Simulation summary

gaseous GaMe(NMe2)2, name: bis(dimethylamido)(methyl)gallium by binary-encounter-Bethe (BEB) theory on Hartree-Fock orbitals with an ωB97M-V threshold (remark: not checked against measurements) → peak total electron-impact ionization cross section 21.4 Å², electron energy at the peak of the ionization cross section 76 eV
Si-terminated NiSi2(111) with one Ni atom 0.7 Å below the surface replaced by Ru by rev-vdW-DF2 → height of Ru above the clean surface's top atoms -0.61 Å, displacement of Ru from the lattice site 0.10 Å, distance from Ru to the nearest Si 2.37 Å, Bader charge of Ru -1.36 e, largest displacement of a host atom 0.07 Å